{"compound": "KTlTcCl6", "space_group": "P-31c, #163", "method": "r2SCAN+rVV10", "V/N [Å³ per atom]": 29.8}
{"compound": "LaAsSe", "space_group": "Cmce, #64", "method": "r2SCAN+rVV10", "enthalpy of formation [eV atom⁻¹]": -1.79}
{"compound": "Sc3CSbN", "space_group": "P-3m1, #164", "method": "DFT-r2SCAN", "Sc-3d N(EF) per eV per Sc atom": 0.26, "C-2p N(EF) per eV per C atom": 0.19, "Sb-5s N(EF) per eV per Sb atom": 0.018, "Sb-5p N(EF) per eV per Sb atom": 0.35, "N-2p N(EF) per eV per N atom": 0.036}
{"compound": "Sr2Ca(BO3)2", "space_group": "R-3m, #166", "method": "DFT-HSE06", "calculated direct gap Eg^dir [eV]": 5.22, "calculated band gap including spin-orbit coupling [eV]": 5.22}
{"compound": "SrNiRuAs2", "space_group": "I-4m2, #119", "method": "DFT-r2SCAN", "N(EF) [per eV per atom]": 0.64}
{"compound": "ScZr4Zn", "space_group": "P4/mmm, #123", "method": "DFT-r2SCAN", "K0 [GPa]": 86}
{"compound": "BaPu(PO4)2", "space_group": "C2/m, #12", "method": "DFT-r2SCAN", "V/N [Å³ per atom]": 15.3}
{"compound": "Cu2GaBSe4", "space_group": "I-4, #82", "method": "r2SCAN shifted to the HSE06 gap", "ordinary index no at 589 nm (E ⊥ c)": 3.14, "RI at 589 nm (along c)": 3.22}